First-principles data

PBEsol ΔSCF on r²SCAN+rVV10 geometries run on amorphous HfO2 with 6.7 OH per nm², surface Hf atom (bonded to 6 O, and to N of the adsorbate; 1.4 Å below the adsorbate-free surface's top heavy atom) beside intact adsorbed Hf(NMe2)4, coverage 0.84 per nm² (remark: its lab check passed, but had no case like this; one small patch, and a learned potential made the glass; its calibration, in a metal, may not carry over; at best metastable, as a reacted form is lower; a bond of the surface opens; less sure for a transition metal in a compound) finished: core-level Hf 4f7/2 binding energy (from the vacuum level of the adsorbate-free surface, calibrated to one measured line) = 20.67 eV
PBEsol ΔSCF on r²SCAN+rVV10 geometries run on (101) face of alpha-cristobalite SiO2 carrying 4.9 hydroxyls per square nanometre as single silanols, Hf atom (in C16H41HfN4; bonded to 4 N, and to O of the surface) of reacted Hf(NEt2)4 (turned into C16H41HfN4 (with H from the slab, on O)), surface concentration Γ = 0.61 nm⁻² (remark: its lab check passed, but had no case like this; its calibration, in a metal, may not carry over; other products may be lower; less sure for a transition metal in a compound) finished: core-level Hf 4f7/2 binding energy (from the vacuum level of the adsorbate-free surface, calibrated to one measured line) = 20.14 eV